Calculated properties

Si(100)-(2×1), with one Br on each dimer atom, one impact of a neutral 25 eV Cl atom, incident along the normal, on a line that passes 0.93 Å from Br 2.1 Å above the top and 0.70 Å from Si at the top, slab at 0 K, depths below the host's highest atom, negative above it | r²SCAN molecular dynamics (remark: one trajectory, not a mean) | projectile depth d(t = 30.4 fs) -2.88 Å | projectile depth d(t = 37.9 fs) -2.62 Å | projectile depth d(t = 76.6 fs) -1.48 Å | projectile depth d(t = 209.7 fs) -1.51 Å | projectile depth d(t = 321 fs) -2.16 Å | projectile depth d(t = 429 fs) -1.17 Å
the gas-phase reaction WCl5(NMe2) → WCl5 + NMe2 | a collision-limit estimate on ωB97M-V//PBE0-D3(BJ) (remark: not checked against measurements; unsure, as CCSD(T) disagrees; spin-orbit coupling is treated only roughly) | log10(k∞,max/s⁻¹) at 200 °C -0.3
bare (0001)-oriented Ru, band of the wag of H bonded to Ru and Si (2 modes per cell) at the reacting site after the step SiH3(NiPr2) → SiH3* + NiPr2*, 1.0 nm² cell | GGA-PBEsol (remark: not checked against measurements; the product may have lower forms) | out-of-plane IR intensity per cell 0.0 km/mol
amorphous In-Zn oxide (In:Zn = 1:5), O atom (neighbours Zn at 1.94 Å (which has 4 O), Zn at 1.96 Å (4 O), Zn at 2.00 Å (4 O), In at 2.20 Å (6 O)), defect-free, quenched sample 1, 1 eV broadening, energy scale calibrated to ZnO's measured peak | r²SCAN with a full core hole (remark: such values missed their lab check; a learned potential made the glass) | onset energy of the oxygen K-edge NEXAFS spectrum at the 0.25 Mb level 532.40 eV | absorption-weighted mean photon energy ⟨E⟩ at the O K edge from 528 to 548 eV 538.33 eV | O K-edge NEXAFS peak position (1st of 2) 534.5 eV | O K-edge NEXAFS peak energy (2nd peak out of 2) 544.1 eV
lanthanum-doped tetragonal Hf0.75Zr0.25O2 (space group P42/nmc) with La on 6.25% of its cation sites and compensating vacancies on 1.56% of its O sites, stress-free, one quasi-random Hf23Zr7La2O63 cell | DFT-LDA (remark: not checked against measurements; the tetragonal cell is distorted, and is tetragonal only on average) | theoretical bandgap energy (counting any defect levels) 3.8 eV
RuAl (Pm-3m, No. 221), I bound to the Ru vacancy, I next to 7 Ru and 7 Al, one Al atom moved from its own site to a site of Ru, including the vacancy's formation, I taken from HI with release of H2, removed Ru referred to the pure element | r²SCAN+rVV10 on rescaled r²SCAN geometries (remark: not checked against measurements) | solution energy E_sol excluding zero-point energy 3.69 eV | heat of solution with the ZPE correction calculated in r2SCAN 3.72 eV
•Ge≡Ge3 defect near the GeO2/Ge(001) interface, 1.5 Å into the Ge from interface 2, total charge 0, reaction: Ge• + NH3 → Ge-NH2 + H | HSE06 + transition-state theory with a kT/h prefactor (remark: one path at one site in one model; the bonds that change differ from those named; the released atom ends up bonded, not free; not checked against measurements) | log10 k_f (k_f in s⁻¹, ZPE-corrected) at 125 °C -2.3 | log10 k_f (k_f in s⁻¹, ZPE-corrected) at 400 °C 4.1
HfO2 (Pca21), interstitial Al | r²SCAN | closest aluminum–oxygen distance, charge state -2 1.84 Å | closest aluminum–oxygen distance, charge state -3 1.84 Å
alpha-quartz SiO2 (P3221), S on O's site next to Zr on Si's site, net spin 0 μB at charge +2 and 1 μB at charge +1, in a metastable form at charge +2 | r²SCAN (remark: it has rearranged away from the named sites; one vibration describes it poorly; such values missed their lab check) | effective phonon energy ħΩ in charge state +2, along the +2/+1 configuration coordinate 37 meV | electron–phonon coupling strength (Huang–Rhys factor) in charge state +1, from the geometry of charge state +2 150 | effective phonon energy ħΩ in charge state +1, along the +2/+1 configuration coordinate 20 meV | emission bandwidth at 0 K for electron capture by a center of charge +2 0.77 eV
amorphous InGaZnO_x (In/Ga/Zn molar ratio 2/3/1), In atom (neighbours O at 2.05, 2.09, 2.13, 2.15 and 2.16 Å; nearest metal Zn at 3.03 Å; 2.49 Å from the defect) at an O vacancy holding one H (charge 0; as H on metal; the missing O was bonded to 1 In and 2 Ga; nearest metals Ga at 1.8 Å, Ga at 2.0 Å, In at 2.5 Å, In at 2.6 Å and Ga at 3.5 Å) | HSE06 on r²SCAN geometries (remark: not checked against measurements; a learned potential made the glass; it may ionize in a larger cell; this method's Ga and In couplings were 30 to 70% too small in two measured radicals; the isotropic part lacks core polarization; this form is never the stable one in HSE06) | Fermi contact term for ¹¹⁵In 153 MHz | principal hyperfine parameter A_ii of ¹¹⁵In (smallest in magnitude) 152 MHz | ¹¹⁵In A-tensor principal value (middle by absolute value) 152 MHz | largest-magnitude eigenvalue of the In-115 hyperfine matrix 155 MHz
NH2NH adsorbed on Rh(111) precovered with 1.9 (Cp) per nm², 1.57 nm² cell | rev-vdW-DF2 | Bader charge on the adsorbate (net) -0.20 e | adsorption-induced work function change -0.42 eV | highest harmonic vibrational frequency of the adsorbate 3361 cm^-1
silicon dangling bond with two Si neighbors and one O neighbor, near the interface of a Hf0.5Zr0.5O2/SiO2 bilayer on Si(001), 0.5 Å into the Si from interface 4, the lower (001) face of Si against SiO2, total charge 0, reaction: Si• + H2 → Si-H + H | HISS (remark: one path at one site in one model; the same calculation in HSE06 missed its lab check) | reaction energy ΔE_r with non-interacting reactants and non-interacting products 0.82 eV
bare CoSi2(111), ending in a Si-Co-Si trilayer, ordered monolayer of the carboxylic acid C13H26O2 (R-COOH → RCOO* + ½ H2, R = dodecyl), 5.47 molecules per nm², 2 per cell | BEEF-vdW on rev-vdW-DF2 geometries (remark: not checked against measurements) | surface work function prior to functionalisation 5.36 eV
polar-face SiO2/4H-SiC structure with one Si atom near the interface replaced by La, 0.9 Å into the 4H-SiC from interface 2, the C face, (000-1), of 4H-SiC against SiO2, at a site bonded to 4 C | TASK (remark: one site in one model; shallow levels aren't counted; includes a wider rearrangement of the stack; its depth differs with its charge) | trap charge state in equilibrium with E_F at E_v of 4H-SiC 1 e | q at E_F = E_CBM (4H-SiC) -3 e
Al7BN8 (Cm, No. 8), Cr(Al), an ordered alloy, on the 4b site with 4 N neighbours at a mean 1.90 Å | r²SCAN (remark: this charge state isn't settled) | closest chromium–nitrogen distance, charge state -2 2.06 Å | Cr displacement from the ideal lattice site, charge state -2 0.35 Å
cubic In2O3, Rh(In), on the In site with 6 O neighbours at a mean 2.18 Å, net spin 2 μB at charge +2 and 1 μB at charge +1 | DD-r²SCAN (remark: the carrier changes its orbital on the way; the host also self-traps holes; from an extrapolated curve; such barriers missed their lab check, and real ones can be far lower) | classical barrier to hole trapping by the defect in charge state +1, from configuration-coordinate curves 0.00 eV
bare Ir(111), band of the skeletal bend at Si bonded to three F and Ir (the lower in wavenumber of 2 such; 2 modes per cell) at the reacting site before the step F* + SiF3* → SiF4 (earlier: SiF4 dissociates at its bond to F), 1.0 nm² cell | r²SCAN+rVV10 (remark: not checked against measurements) | out-of-plane IR intensity per cell 0.0 km/mol
Ta(NMe2)5 adsorbed on hydroxylated hexagonal La2O3(0001), with 10.0 OH per nm², coverage 0.83 per nm², intact | RPBE-D3//r²SCAN+rVV10 (remark: not checked against measurements; one of several forms of this termination; the surface is metastable, as it has a lower form; a bond of the surface opens) | electronic adsorption energy ΔE_ads, exothermic negative -1.39 eV
gas-phase reaction MoOF4 + Si(OOH)(OSiH3)3 → Mo(OOSi(OSiH3)3)(OH)F4, second reactant: a molecular model of a hydroperoxide; surface modeled: silica | PBE0-D3(BJ)//ωB97X-D3(BJ) (remark: not checked against measurements; the new group bends back onto the metal, which a surface may not allow) | H(products) − H(reactants) at 298 K 13.1 kJ/mol
rutile TiO2, Al(Ti)-H(i) associate, charge -1, spin 1/2, about C1 symmetry, nucleus: O with 3 Ti at 1.87 to 2.03 Å, 2.03 Å from the atom with the most spin, the higher in isotropic coupling's size of 2 such | HSE | local p-channel spin population (PAW-sphere projection) -0.008 electrons
ordered Hf0.5Zr0.5O2 (Pc, No. 7), Y(Zr)-H(i) associate, net spin 1 μB at charge +1 and 0 μB at charge 0, in a metastable form at charge 0 | DD-r²SCAN (remark: the same atoms are lower as another defect; the host itself traps this carrier about as well) | (+/0) level relative to the valence band maximum 0.89 eV | (+/0) level's depth below the conduction band minimum 5.44 eV
C on O's site with added H near the interface of amorphous HfO2 on amorphous InGaZnO4, 3.1 Å into the amorphous InGaZnO4 from interface 1 | r²SCAN (remark: one site in one model; one charge is only metastable; the glass itself may hold the carrier; its depth differs with its charge; the same calculation in HSE06 missed its lab check) | trap energy E_T − E_V for the +1/0 transition, with respect to the a-InGaZnO4 valence band 2.48 eV
amorphous InGaZnO_x (In/Ga/Zn molar ratio 3/1/1), In atom (bonded to 5 O; 2.85 Å from the defect) at interstitial H (charge -1; as a hydroxyl; nearest metals In at 2.6 Å, Zn at 2.8 Å, In at 2.8 Å, In at 2.9 Å and In at 3.0 Å) | r²SCAN (remark: such values missed their lab check, which had only other elements; a learned potential made the glass; it may ionize in a larger cell; metals trap two of the electrons, and in HSE06 such forms are almost never as stable as charge +1; includes a lasting rearrangement of the glass) | ¹¹⁵In NMR quadrupolar coupling parameter C_Q -303 MHz | quadrupolar asymmetry parameter η_Q 0.32
amorphous ZrO2 on amorphous Al2O3, Zr atom (bonded to 6 O at 1.94 to 2.64 Å; 2.1 Å from the defect's centre; 4.6 Å into the amorphous ZrO2 from the interface) at an O vacancy (charge +1; spin moment 1 μB; 5.7 Å into the amorphous ZrO2 from the interface) in a stack | PBEsol ΔSCF on HSE06 geometries (remark: atoms' shifts narrowly missed their lab check; one small model of the interface; the mean of any spin-split line; includes a move of the unpaired electrons, which photoemission may not show) | Zr 3d CLS vs. the same atom with the defect absent -0.29 eV
NbSi2 (P6222, No. 180), Fe diffusing by the vacancy mechanism, on Nb's site, paired with a vacancy of Nb | PBEsol on r²SCAN geometries (remark: not checked against measurements; an upper bound; activation energies built on it missed their lab check) | E_m (3D) 4.90 eV | highest transition-state energy among the impurity hops, referenced to the ground-state impurity–vacancy complex 4.63 eV
zinc-blende ZnS(110), with one H2S for each top Zn, a third of them split into SH and H, band of the S-H stretch of hydrogen-bonded SH2 bonded to Zn (one mode per cell) at the reacting site before the step S-H* + SiMe3(NMe2) → S-SiMe3* + HNMe2, 1.2 nm² cell | r²SCAN+rVV10 | mean length of the bonds involved in the stretch 1.375 Å | Cartesian IFC between the bonded atoms in the bond direction 18.5 eV/Å² | H···S hydrogen-bond length 2.25 Å
Os (P63/mmc, No. 194), Sn(Os) | RPBE on r²SCAN geometries (remark: not checked against measurements) | E_sol(Sn) vs. bulk Sn 1.97 eV
OH adsorbed on graphite(0001), coverage 0.77 per nm², intact | rev-vdW-DF2//r²SCAN+rVV10 (remark: not checked against measurements) | electronic adsorption energy ΔE_ads, exothermic negative -0.88 eV
β-Si3N4(0001) with 6.0 NH2 and 6.0 NH per nm², band of the wag of NH2 bonded to Hf and Si (one mode per cell) at the reacting site before the step N-Hf(NH2)(NEtMe)2* + NH3 → N-Hf(NH2)2(NEtMe)* + HNEtMe (earlier: Hf(NEtMe)4 binds at N-H and loses NEtMe as HNEtMe, then NH3 replaces the grafted group's NEtMe with NH2, releasing HNEtMe), 1.5 nm² cell | rev-vdW-DF2 (remark: not checked against measurements) | out-of-plane IR intensity per cell 39 km/mol
Cp adsorbed on Si-terminated NiSi2(111) precovered with 5.2 CH3 per nm², 1.15 nm² cell | rev-vdW-DF2 | minimum bond length from adsorbed-species carbon to surface silicon 1.98 Å | r_max(C–C), adsorbate-internal bonds 1.49 Å
glassy TiSi2O6, one CO molecule, at one cell's bottleneck, in a ring of 2 Ti, 4 Si and 6 O atoms, centred 1.91 Å from the nearest atom of the undisturbed glass, closest contact O to O 2.55 Å, at the transition state | r²SCAN+rVV10 (remark: a learned potential made the glass) | sum of the net Bader charges of the molecule's atoms -0.04 e | intramolecular bond length 1.138 Å | maximum atomic displacement of the glass 0.73 Å | strain energy of the glass network 0.39 eV
amorphous InGaZnO_x (In/Ga/Zn molar ratio 1/1/2), O atom (bonded to 2 In and 1 Ga; 3.75 Å from the defect) at an O vacancy with one H 4.3 Å away (charge -1; as H on metal; the missing O was bonded to 2 In and 2 Zn; the metals nearest to the vacant site are In at 1.7 Å, Zn at 1.9 Å, Zn at 2.0 Å, Zn at 2.6 Å and Zn at 3.3 Å) | r²SCAN (remark: not checked against measurements; a learned potential made the glass; it may ionize in a larger cell; metals trap two of the electrons, and in HSE06 such forms are almost never as stable as charge +1; includes a lasting rearrangement of the glass; without the cell's charged background, about 0.2 eV higher per unit of positive charge; with the core hole its sign may differ) | initial-state O 1s core-level binding energy shift relative to the O average in the defect-free film -0.31 eV | change in the atom's initial-state O 1s binding energy on introducing the defect -0.05 eV